Relaxed structures from a DFT study of interstitial N at the C core of the 90° Shockley partial in SiC (F-43m)

They can include metastable forms and reference structures, such as a clean host or a free molecule. Learned potentials proposed many of the starting structures, and made any amorphous part.

The defect in the dipole's cell (C288NSi288, charge -1), relaxed in r2SCAN:
577
Lattice="15.0888 -15.1411 0.0158 16.9147 15.1411 -0.0209 0 0 12.3218" pbc="T T T"
C 15.706 -12.927 0.022
Si 17.455 -12.287 0.019
C 12.055 -10.411 0.021
C 17.394 -10.401 0.011
Si 13.836 -9.777 0.017
C 8.446 -7.88 0.025
C 13.824 -7.881 0.011
Si 15.609 -7.254 0.007
Si 10.242 -7.238 0.01
C 15.646 -5.364 0.004
Si 22.682 -4.808 0.006
Si 6.6 -4.694 0.016
Si 12.092 -4.713 0.003
C 6.523 -2.803 0.011
Si 2.868 -2.196 0.017
Si 14.037 -2.197 0.001
C 2.607 -0.308 0.042
C 14.298 -0.314 0.001
Si 0.798 0.321 0.019
Si 6.049 0.36 0.022
C 16.283 2.21 -0.006
C 27.264 2.159 0.027
Si 18.089 2.839 -0.007
Si 29.038 2.831 0.011
Si 12.827 2.896 -0.005
C 18.157 4.732 -0.002
C 23.558 4.676 0.031
C 12.869 4.761 -0.001
Si 25.357 5.327 0.02
Si 14.632 5.376 -0.003
Si 19.956 5.35 0.005
C 14.636 7.252 -0.002
C 19.968 7.252 0.002
Si 11.102 7.843 0.004
Si 16.399 7.888 -0.004
Si 21.758 7.886 0.011
C 11.077 9.698 0.023
C 16.359 9.776 -0.007
C 21.73 9.789 0
Si 18.123 10.409 -0.006
C 18.024 12.299 -0.009
Si 24.458 -2.37 0.098
Si 10.916 0.499 0.136
Si 23.561 2.735 0.074
C 24.907 -0.586 0.343
C 26.36 -0.634 0.965
Si 8.815 0.504 1.166
C 20.03 -10.371 1.531
C 16.493 -7.884 1.547
C 21.773 -7.891 1.532
Si 18.263 -7.251 1.542
Si 23.542 -7.301 1.541
C 23.53 -5.461 1.543
C 18.293 -5.372 1.54
C 12.969 -5.348 1.549
Si 20.07 -4.754 1.539
Si 9.368 -4.659 1.512
Si 14.776 -4.727 1.546
C 20.156 -2.875 1.533
C 14.882 -2.835 1.545
C 9.41 -2.731 1.45
Si 26.913 -2.374 1.455
Si 21.94 -2.263 1.545
Si 11.34 -2.15 1.526
Si 16.704 -2.204 1.535
C 22.248 -0.398 1.502
C 16.945 -0.319 1.522
Si 18.783 0.305 1.495
Si 30.134 0.32 1.533
C 3.26 2.228 1.54
C 13.65 2.219 1.536
C 18.971 2.197 1.524
C 8.45 2.316 1.465
Si 15.43 2.849 1.536
Si 20.814 2.794 1.533
Si 4.982 2.901 1.52
Si 10.202 2.945 1.522
C 15.498 4.736 1.536
C 20.854 4.706 1.542
C 10.221 4.792 1.533
Si 6.696 5.397 1.505
Si 11.991 5.38 1.537
Si 17.279 5.367 1.536
C 11.988 7.24 1.545
C 17.291 7.259 1.537
Si 13.745 7.874 1.538
Si 19.072 7.89 1.539
C 13.707 9.75 1.535
C 19.039 9.787 1.536
Si 15.453 10.4 1.532
Si 20.819 10.431 1.538
C 15.357 12.288 1.524
Si 17.095 12.934 1.527
C 16.863 14.826 1.532
C 13.046 -12.924 1.567
Si 14.81 -12.294 1.562
C 14.74 -10.403 1.556
Si 11.137 -9.796 1.565
Si 16.507 -9.771 1.551
C 11.135 -7.878 1.554
Si 7.547 -7.231 1.565
Si 12.933 -7.248 1.552
C 7.55 -5.295 1.552
Si 25.275 -4.843 1.597
C 3.821 -2.813 1.56
Si 5.607 -2.144 1.572
C 5.333 -0.257 1.618
C 11.759 -0.299 1.587
Si 3.475 0.343 1.571
Si 13.504 0.328 1.555
Si 26.28 2.719 1.593
C 26.259 4.671 1.556
Si 22.665 5.32 1.571
C 22.671 7.251 1.552
C 25.216 -3.02 1.663
C 24.418 2.111 1.651
Si 24.208 0.18 1.939
N 26.069 -0.191 2.301
C 9.093 -0.276 2.894
Si 8.601 -2.103 3.023
C 19.568 -0.337 3.049
Si 21.394 0.257 2.996
Si 7.58 2.946 3.014
C 7.582 4.799 3.039
C 15.714 -12.923 3.1
Si 17.464 -12.286 3.099
C 12.067 -10.395 3.103
C 17.397 -10.401 3.091
Si 13.843 -9.769 3.096
Si 19.152 -9.76 3.081
C 8.446 -7.878 3.104
C 13.831 -7.876 3.091
C 19.134 -7.889 3.081
Si 15.613 -7.251 3.087
Si 20.899 -7.272 3.075
Si 10.239 -7.226 3.09
C 15.65 -5.362 3.084
C 20.908 -5.417 3.078
C 10.258 -5.297 3.075
Si 22.676 -4.835 3.08
Si 12.083 -4.7 3.088
Si 17.437 -4.733 3.079
Si 6.652 -4.636 3.097
C 22.69 -3.013 3.082
C 27.813 -2.859 3.058
C 12.166 -2.803 3.096
C 17.54 -2.847 3.075
C 6.645 -2.667 3.095
Si 2.86 -2.197 3.092
Si 14.028 -2.189 3.087
Si 19.338 -2.222 3.068
Si 29.528 -2.206 3.067
C 2.617 -0.306 3.094
C 14.3 -0.307 3.107
C 29.257 -0.314 3.053
Si 0.812 0.325 3.08
Si 10.867 0.347 3.09
Si 16.112 0.323 3.079
C 11.017 2.236 3.057
C 16.29 2.211 3.072
C 21.677 2.154 3.093
C 27.283 2.229 3.139
C 5.824 2.35 3.071
Si 18.096 2.838 3.067
Si 12.793 2.854 3.071
Si 29.05 2.853 3.094
C 12.849 4.734 3.076
C 18.163 4.734 3.073
C 23.557 4.676 3.133
Si 25.359 5.329 3.099
Si 9.345 5.399 3.068
Si 14.621 5.364 3.075
Si 19.963 5.355 3.079
C 9.339 7.25 3.073
C 14.629 7.245 3.076
C 19.979 7.264 3.078
Si 11.106 7.853 3.088
Si 16.395 7.885 3.075
Si 21.774 7.904 3.086
C 11.084 9.704 3.107
C 16.356 9.773 3.071
C 21.762 9.83 3.078
Si 12.81 10.384 3.07
Si 18.119 10.408 3.073
C 18.018 12.298 3.066
Si 24.378 -2.307 3.242
Si 27.405 0.352 3.231
Si 6.013 0.5 3.219
Si 23.553 2.734 3.177
C 23.813 -0.507 3.821
Si 8.107 0.51 4.251
C 22.297 -0.498 4.428
C 8.44 2.319 4.549
Si 14.815 -12.295 4.644
C 14.741 -10.403 4.638
C 20.032 -10.364 4.631
Si 11.155 -9.768 4.643
Si 16.508 -9.771 4.632
C 11.144 -7.861 4.632
C 16.493 -7.885 4.628
C 21.782 -7.881 4.616
Si 18.263 -7.253 4.621
Si 23.551 -7.279 4.628
Si 7.545 -7.229 4.642
Si 12.939 -7.241 4.63
C 18.29 -5.376 4.62
C 23.55 -5.426 4.633
C 7.549 -5.297 4.637
C 12.974 -5.346 4.624
Si 20.065 -4.765 4.615
Si 9.365 -4.66 4.626
Si 14.778 -4.727 4.623
C 20.138 -2.896 4.614
C 3.804 -2.831 4.626
C 14.887 -2.839 4.621
C 9.402 -2.732 4.621
Si 21.913 -2.326 4.6
Si 16.703 -2.203 4.614
Si 26.962 -2.235 4.632
Si 5.572 -2.145 4.631
C 16.942 -0.319 4.613
Si 13.441 0.34 4.643
Si 18.752 0.312 4.588
Si 30.156 0.32 4.603
C 3.255 2.229 4.628
C 13.639 2.221 4.615
C 18.955 2.204 4.61
Si 15.428 2.846 4.61
Si 20.788 2.814 4.612
Si 4.98 2.909 4.622
Si 10.197 2.9 4.595
C 15.496 4.734 4.614
C 20.845 4.72 4.624
C 26.284 4.734 4.646
C 10.218 4.765 4.603
Si 22.654 5.338 4.648
Si 6.702 5.401 4.591
Si 11.986 5.372 4.617
Si 17.279 5.364 4.613
C 11.987 7.237 4.624
C 17.29 7.256 4.614
C 22.667 7.261 4.632
Si 13.745 7.876 4.613
Si 19.071 7.886 4.617
C 13.708 9.755 4.607
C 19.035 9.781 4.612
Si 15.455 10.404 4.607
Si 20.813 10.422 4.615
C 15.357 12.295 4.597
Si 17.1 12.935 4.604
C 16.889 14.828 4.599
C 13.05 -12.925 4.651
Si 25.305 -4.811 4.663
C 25.29 -2.959 4.719
Si 11.297 -2.152 4.65
C 26.78 -0.354 4.75
C 5.161 -0.282 4.685
C 11.578 -0.269 4.692
Si 3.416 0.335 4.652
Si 26.35 2.834 4.683
C 24.578 2.15 4.758
Si 25.002 0.258 5.008
C 7.824 -0.284 5.962
Si 21.496 0.256 6.032
Si 19.337 -2.221 6.142
Si 8.319 -2.137 6.095
C 19.621 -0.338 6.096
Si 16.098 0.322 6.145
C 21.691 2.16 6.134
C 5.875 2.255 6.147
Si 18.087 2.84 6.148
Si 7.59 2.933 6.101
C 7.581 4.787 6.125
Si 9.347 5.386 6.141
C 9.343 7.239 6.148
C 16.361 9.776 6.149
C 18.027 12.299 6.147
C 15.715 -12.924 6.185
Si 17.462 -12.284 6.18
C 12.061 -10.402 6.185
C 17.399 -10.396 6.173
Si 13.841 -9.772 6.179
Si 19.151 -9.742 6.164
C 8.443 -7.87 6.187
C 13.827 -7.877 6.172
C 19.14 -7.87 6.162
Si 15.611 -7.251 6.168
Si 20.91 -7.254 6.157
Si 10.242 -7.233 6.172
C 15.646 -5.362 6.165
C 20.931 -5.383 6.159
C 10.272 -5.322 6.155
Si 22.705 -4.785 6.171
Si 6.6 -4.693 6.176
Si 12.091 -4.712 6.164
Si 17.435 -4.733 6.159
C 22.757 -2.903 6.174
C 27.849 -2.913 6.16
C 6.523 -2.802 6.17
C 12.196 -2.821 6.161
C 17.537 -2.846 6.156
Si 2.871 -2.196 6.175
Si 14.036 -2.196 6.16
C 2.618 -0.308 6.2
C 14.296 -0.314 6.16
C 29.382 -0.331 6.168
Si 0.815 0.323 6.178
Si 27.59 0.284 6.208
Si 6.049 0.361 6.181
C 16.282 2.21 6.152
C 27.282 2.181 6.219
C 11.074 2.344 6.15
Si 23.548 2.76 6.226
Si 29.052 2.843 6.183
Si 12.828 2.897 6.155
C 18.157 4.732 6.156
C 23.551 4.69 6.194
C 12.87 4.763 6.157
Si 25.351 5.344 6.18
Si 14.632 5.378 6.154
Si 19.955 5.352 6.162
C 14.636 7.257 6.153
C 19.968 7.253 6.161
Si 11.106 7.853 6.166
Si 16.401 7.889 6.153
Si 21.757 7.888 6.169
C 11.084 9.713 6.188
C 21.73 9.791 6.159
Si 12.826 10.362 6.154
Si 18.125 10.41 6.152
Si 14.47 12.913 6.151
Si 24.527 -2.318 6.312
Si 10.916 0.5 6.297
C 25.059 -0.501 6.804
Si 8.815 0.504 7.326
C 26.578 -0.495 7.544
C 9.409 -2.73 7.612
C 22.147 -0.381 7.627
C 8.45 2.316 7.626
C 13.063 -12.93 7.731
Si 14.82 -12.292 7.726
C 14.743 -10.402 7.718
C 20.033 -10.37 7.692
Si 11.131 -9.798 7.725
Si 16.509 -9.77 7.713
C 11.131 -7.88 7.715
C 16.493 -7.884 7.707
C 21.777 -7.887 7.693
Si 12.931 -7.25 7.713
Si 18.264 -7.251 7.703
Si 23.548 -7.298 7.702
Si 7.544 -7.225 7.728
C 23.543 -5.454 7.707
C 18.292 -5.371 7.7
C 7.549 -5.292 7.714
C 12.967 -5.349 7.71
Si 20.068 -4.754 7.698
Si 9.367 -4.657 7.673
Si 14.773 -4.728 7.706
C 20.145 -2.872 7.69
C 3.823 -2.813 7.72
C 14.878 -2.836 7.706
Si 21.92 -2.273 7.696
Si 26.965 -2.332 7.712
Si 11.34 -2.15 7.687
Si 16.697 -2.204 7.694
Si 5.608 -2.144 7.733
C 11.759 -0.299 7.748
C 16.934 -0.319 7.683
Si 3.48 0.343 7.733
Si 13.505 0.327 7.716
Si 18.76 0.309 7.653
Si 30.195 0.315 7.7
C 3.263 2.228 7.702
C 13.651 2.218 7.696
C 18.962 2.199 7.684
Si 26.267 2.741 7.738
Si 15.431 2.847 7.695
Si 20.799 2.802 7.69
Si 4.984 2.902 7.681
Si 10.203 2.944 7.682
C 15.499 4.734 7.694
C 20.848 4.71 7.703
C 26.242 4.68 7.716
C 10.222 4.791 7.693
Si 22.655 5.331 7.731
Si 6.699 5.399 7.666
Si 11.992 5.378 7.696
Si 17.279 5.366 7.696
C 11.991 7.238 7.703
C 17.292 7.258 7.695
C 22.667 7.257 7.713
Si 13.749 7.87 7.696
Si 19.072 7.889 7.7
C 13.716 9.744 7.694
C 19.04 9.787 7.696
Si 15.462 10.394 7.692
Si 20.819 10.431 7.699
C 15.374 12.278 7.686
Si 17.11 12.93 7.69
C 16.902 14.822 7.696
Si 25.294 -4.847 7.766
C 25.266 -3.01 7.848
C 5.336 -0.258 7.779
C 24.379 2.114 7.817
Si 23.892 0.23 8.011
C 9.093 -0.277 9.055
Si 27.401 0.264 9.119
Si 19.151 -9.763 9.243
C 19.131 -7.892 9.241
Si 15.608 -7.256 9.247
Si 20.895 -7.278 9.236
C 15.645 -5.366 9.244
C 20.9 -5.423 9.237
C 10.257 -5.299 9.236
Si 22.668 -4.854 9.238
Si 12.082 -4.702 9.25
Si 17.431 -4.736 9.239
C 22.668 -3.031 9.227
C 27.851 -2.918 9.246
C 17.532 -2.85 9.234
Si 14.027 -2.19 9.25
Si 19.323 -2.226 9.228
Si 8.601 -2.103 9.184
C 19.543 -0.338 9.211
C 29.286 -0.337 9.184
Si 0.824 0.322 9.248
Si 16.11 0.322 9.244
Si 21.339 0.261 9.171
C 11.017 2.235 9.217
C 16.289 2.211 9.235
C 27.246 2.168 9.244
C 5.824 2.348 9.233
Si 18.094 2.837 9.232
Si 29.032 2.821 9.239
Si 7.58 2.943 9.175
Si 12.793 2.852 9.232
C 12.849 4.73 9.236
C 18.162 4.734 9.236
C 7.581 4.796 9.2
Si 9.344 5.394 9.228
Si 14.622 5.357 9.234
Si 19.961 5.354 9.244
C 9.339 7.243 9.233
C 14.632 7.236 9.233
C 19.978 7.264 9.241
Si 11.109 7.838 9.249
Si 16.397 7.879 9.236
Si 21.772 7.905 9.25
C 16.361 9.767 9.232
C 21.761 9.831 9.24
Si 12.828 10.347 9.239
Si 18.123 10.405 9.235
C 18.026 12.294 9.23
Si 14.462 12.913 9.216
C 15.718 -12.926 9.264
Si 17.466 -12.287 9.262
C 12.052 -10.418 9.261
C 17.396 -10.403 9.252
Si 13.835 -9.781 9.256
C 8.442 -7.878 9.266
C 13.824 -7.885 9.251
Si 10.236 -7.228 9.252
Si 6.651 -4.635 9.26
C 12.165 -2.804 9.257
C 6.644 -2.667 9.257
Si 2.865 -2.199 9.256
C 2.625 -0.308 9.259
C 14.299 -0.308 9.27
Si 10.867 0.346 9.251
C 21.659 2.154 9.254
Si 23.532 2.76 9.343
C 23.546 4.687 9.292
Si 25.351 5.333 9.26
C 11.093 9.684 9.269
Si 24.351 -2.359 9.385
Si 6.012 0.498 9.381
C 23.823 -0.525 9.796
Si 8.106 0.508 10.413
C 22.31 -0.517 10.543
C 26.721 -0.389 10.65
C 8.439 2.316 10.71
C 13.036 -12.939 10.802
Si 14.805 -12.302 10.801
C 14.734 -10.41 10.797
C 20.029 -10.368 10.792
Si 11.148 -9.781 10.801
Si 16.503 -9.776 10.792
C 11.14 -7.871 10.791
C 16.487 -7.889 10.788
C 21.776 -7.889 10.776
Si 18.258 -7.258 10.782
Si 23.545 -7.293 10.788
Si 7.544 -7.231 10.806
Si 12.936 -7.247 10.79
C 12.972 -5.351 10.785
C 18.283 -5.38 10.779
C 23.538 -5.444 10.79
C 7.549 -5.298 10.799
Si 20.057 -4.772 10.775
Si 25.297 -4.843 10.817
Si 9.364 -4.661 10.788
Si 14.777 -4.729 10.784
C 20.126 -2.9 10.767
C 3.805 -2.832 10.791
C 14.887 -2.841 10.783
C 9.402 -2.733 10.783
Si 21.899 -2.343 10.752
Si 26.946 -2.285 10.764
Si 11.297 -2.153 10.812
Si 16.703 -2.205 10.779
Si 5.572 -2.145 10.795
C 5.16 -0.284 10.85
C 16.946 -0.32 10.78
Si 3.415 0.334 10.818
Si 13.441 0.339 10.806
Si 18.758 0.31 10.766
Si 30.139 0.305 10.751
C 3.254 2.227 10.791
C 13.639 2.22 10.777
C 18.955 2.202 10.776
Si 15.428 2.845 10.774
Si 20.787 2.808 10.786
Si 26.332 2.802 10.813
Si 4.978 2.906 10.785
Si 10.196 2.897 10.756
C 15.495 4.732 10.776
C 20.844 4.715 10.79
C 26.279 4.712 10.794
C 10.217 4.761 10.764
Si 22.653 5.337 10.817
Si 6.699 5.395 10.751
Si 11.986 5.364 10.779
Si 17.278 5.363 10.777
C 11.988 7.225 10.786
C 17.29 7.254 10.777
C 22.666 7.259 10.796
Si 13.75 7.855 10.773
Si 19.07 7.884 10.781
C 13.721 9.719 10.767
C 19.035 9.779 10.776
Si 15.459 10.392 10.77
Si 20.813 10.421 10.779
C 15.367 12.283 10.761
Si 17.104 12.93 10.768
C 16.881 14.823 10.76
C 25.266 -3.001 10.854
C 11.577 -0.269 10.854
C 24.552 2.135 10.882
Si 24.943 0.235 11.002
C 7.824 -0.285 12.125
Si 21.573 0.24 12.235
Si 27.522 0.272 12.178
Si 19.146 -9.748 12.324
C 19.133 -7.878 12.322
Si 20.901 -7.264 12.317
C 20.914 -5.4 12.318
C 10.273 -5.325 12.315
Si 17.435 -4.735 12.322
C 27.85 -2.964 12.277
C 22.71 -2.945 12.317
C 12.196 -2.822 12.322
C 17.542 -2.847 12.318
Si 19.348 -2.223 12.31
Si 8.318 -2.138 12.257
C 19.656 -0.344 12.262
C 29.323 -0.344 12.304
Si 16.102 0.321 12.311
C 21.706 2.148 12.299
C 5.874 2.253 12.309
C 11.073 2.344 12.312
Si 7.588 2.93 12.263
C 7.579 4.784 12.286
Si 9.344 5.381 12.303
C 9.338 7.232 12.309
Si 12.826 10.33 12.298
Si 14.452 12.899 12.298
